Computed values

DFT (PBEsol) run on monoclinic La5PbSiO12 [C2] finished: avg. distance from Pb to its 6 NNs = 2.179 Å, avg. distance from Si to its 6 NNs = 1.818 Å
DFT (r2SCAN) run on monoclinic SrPb2C3O9 [C2] finished: avg. distance from Pb to its 6 NNs = 2.607 Å, avg. distance from Sr to its 6 NNs = 2.495 Å